Simulation summary

Q: What does ωB97X-D3(BJ) give for gaseous La(tBu)Cl2⁺ (doublet, rearranged, cation of: (tert-butyl)dichlorolanthanum)?
A: The shortest lanthanum–carbon distance is 2.650 Å and the shortest lanthanum–chlorine distance is 2.531 Å.

Task: estimate the PBE0-D3(BJ) result for gaseous LaCp2F.
Answer: shortest La-C bond in the coordination sphere of the central atom 2.808 Å, d_max(La-C), center to ligand 2.820 Å, r(La-F) between the central atom and the ligand 2.117 Å, intrinsic atomic orbital (IAO) charge of the central La atom 1.31 e and q_Bader(La), central atom 2.02 e

Q: What does PBE0-D3(BJ) give for gaseous [LaPh3]2?
A: The shortest La-C bond in the coordination sphere of the central atom is 2.458 Å, the d_max(La-C), center to ligand is 2.956 Å, the intrinsic atomic orbital (IAO) charge of the central La atom is 0.99 e, the q_Bader(La), central atom is 1.92 e and the distance between the two central atoms is 4.368 Å.